DFT results

L12 Ni3In by PBEsol -> lowest zone-center optical phonon frequency (negative if imaginary) 133.0 1/cm
CoNi2Ga3 (P4/mmm) by OFR2 -> E_form -0.33 eV/atom
ordered Sr0.8Ca0.2O (#87) by rigid-ion Morse (force field) -> average volume per atom 16.3 Å^3/atom
CaMg3La2 (P4/mmm), on the lattice of SrMg3La2 by r2SCAN -> ab-plane electron-phonon resistivity at 300 K 65.49 micro-ohm cm, phonon-limited electrical resistivity ρ_c at 300 K 58.86 micro-ohm cm, electron-phonon coupling constant λ 0.340, mean free path of electrons at 300 K 4.636 nm
YCoC (#131) by PBEsol+SOC -> mean density of states in a window of roughly ±0.4 eV centred on E_F 0.694 states/eV per atom, largest atomic spin magnetic moment 0.436 Bohr magnetons, max. abs. orbital moment on a single atom 0.014 Bohr magnetons
BaAs2P (#12) by HSE06 -> computed band gap 0.99 eV
Zr2VCN (C2) by r2SCAN -> mean density of states in a window of roughly ±0.2 eV centred on E_F 0.426 states/eV per atom
Zr3Pt2RuZn3 (P-62m) by r2SCAN -> E_form -0.73 eV/atom
Cu2GeS2Te (#44), uniaxial strain ε = -1% along [010] by r2SCAN-L -> computed band gap 0.25 eV
Cs2PbGeBr6 (R-3), at 3 GPa by PBEsol -> computed band gap 0.67 eV
IrWO4 (#109) by HSE12s -> largest atomic spin magnetic moment 0.572 Bohr magnetons
YAuZnAl2 (#107) by PET-MAD-S 1.6 (machine-learned potential) -> isotropic shear modulus μ (Hill approximation) 39.18 GPa, E_Hill 102.9 GPa, c11 137.9 GPa, c12 47.50 GPa, c13 82.30 GPa, c33 135.7 GPa
Cs2PdCuCl6 (#139) by SevenNet-l3i5 (machine-learned potential) (remark: doubtful: the cell is unstable against strain in DFT) -> bulk modulus B 15 GPa
Nb2VRh (#123) by rSCAN -> mean density of states in a window of roughly ±0.2 eV centred on E_F 0.841 states/eV per atom, Fermi velocity averaged over the Fermi surface 3.030 10⁵ m/s
Pb2ZnO2Br2 (#12) by M06-SX -> computed band gap 3.48 eV
zirconium orthogermanate (ZrGeO4) (#119) by r2SCAN (remark: doubtful) -> orientation-averaged phonon thermal conductivity at 300 K 9.608 W/(m K), κ_ph(300 K) perpendicular to the c axis 10.29 W/(m K), κ_L along the c axis at 300 K 8.253 W/(m K), mean phonon thermal conductivity κ_ph at 300 K, excluding phonon-isotope scattering 9.687 W/(m K)
Mg2Ti2Au2AgZn (#115) by HSEsol -> computed band gap 0.00 eV
ordered VI0.75Br1.25 (#8) by r2SCAN+rVV10 (remark: not the ground state) -> largest atomic spin magnetic moment 2.728 Bohr magnetons, ΔH_mix relative to VI2 (P-3m1) and VBr2 (P-3m1) 12.40 meV per atom
MnAl2 (#123) by HSE06 -> computed band gap 0.00 eV
DyZr2N3 (#164) by HSE06 -> mean density of states in a window of roughly ±0.2 eV centred on E_F 0.430 states/eV per atom, spin polarisation in the vicinity of the Fermi level -51.29 %, largest atomic spin magnetic moment 4.756 Bohr magnetons
Ag4S3O3 (#1), (100)-plane biaxial strain: -1% by r2SCANh (remark: doubtful) -> computed minimum direct band gap 0.876 eV
La3YO (#221) by AM05+SOC -> mean density of states in a window of roughly ±0.2 eV centred on E_F 0.890 states/eV per atom
Ge2Si (P-3m1) by TASK -> computed minimum direct band gap 1.048 eV
SnSi2 (P3m1), +2.4% biaxial strain in the (0001) plane by N12 -> strain energy E_s 13.40 meV per atom, mean biaxial stress (tension positive) 3.637 GPa